First-principles data

- cubic Zr3TiN4 in No. 221: PBEsol electrical resistivity at 300 K 17 μΩ·cm
- hexagonal RuCu in No. 187, at the lattice parameters of RuIr: optB88-vdW DOS near E_F (about ±0.2 eV) 1.462 states/eV per atom, average Fermi velocity 3.234 10⁵ m/s
- cubic BAs in F-43m, +3% biaxial strain in the (001) plane: PBEsol ρ 4.992 g cm⁻³, nearest-neighbor distance averaged over all atoms 2.101 Å, minimum first-shell distance around B 2.101 Å, first-shell B bond distance (max.) 2.101 Å, strain component in the direction normal to (001) -1.592 % [measured: unstrained BAs (zincblende, F-43m): density 5.22 g/cm³ (300 K)]
- hexagonal Laves phase YOs2: PBE DOS near E_F (about ±0.4 eV) 0.922 states/eV per atom